Calculations on BaSrTi2O6 (space group I4mm) (+3.6% shear strain between [100] and [001]) with PET-OMat-S (machine-learned potential) (remark: doubtful: the cells may differ in a second way, such as a distortion that only some of them made, so their differences needn't come from the stated change) yield an energy difference ΔE with respect to the unstrained lattice of 2.956 meV atom⁻¹ and a shear stress σ_s of 2.852 GPa.
With PET-OMAD-S (machine-learned potential), we obtain for ZnSnAsSb (space group R3m) (+2% uniaxial strain along [1-100]) an energy difference ΔE with respect to the unstrained lattice of 2.332 meV atom⁻¹ and an axial stress under uniaxial loading (tensile positive) of 1.360 GPa.
With PBEsol, we obtain for rutile titanium dioxide (+1% (001) biaxial strain, out-of-plane dimension fixed) an energy difference ΔE with respect to the unstrained lattice of 2.937 meV atom⁻¹ and a mean in-plane stress σ_∥ (positive = tensile) of 4.434 GPa.
With PBEsol, we obtain for Si2GeO6 (space group C222) (+1.5% biaxial strain in the (001) plane) an energy difference ΔE with respect to the unstrained lattice of 2.155 meV atom⁻¹ and a mean in-plane stress σ_∥ (positive = tensile) of 1.729 GPa.
Calculations on GaAl3S6 (space group R3) (+1.6% biaxial strain in the (0001) plane) with PET-OMat-S (machine-learned potential) yield an energy difference ΔE with respect to the unstrained lattice of 5.311 meV atom⁻¹ and a mean in-plane stress σ_∥ (positive = tensile) of 2.921 GPa.
Calculations on L10 AuCu (biaxial ε_∥ = +1%, (001) plane) with EAM (force field) yield an energy difference ΔE with respect to the unstrained lattice of 1.099 meV atom⁻¹ and a mean in-plane stress σ_∥ (positive = tensile) of 1.222 GPa.
With GFN1-xTB (tight binding), we obtain for ordered Sn0.2Ge0.1Si0.7 (space group #8) (biaxial ε_∥ = -1%, (010) plane) an energy difference ΔE with respect to the unstrained lattice of 2.220 meV atom⁻¹ and a mean in-plane stress σ_∥ (positive = tensile) of -1.478 GPa.
With PBE+D3, we obtain for a 2D sheet of GeC (germanium carbide) (uniaxially strained by +1.6% along a shortest lattice vector) an energy difference ΔE with respect to the unstrained lattice of 5.121 meV atom⁻¹ and a uniaxial stress (tension positive) of 2.240 N/m.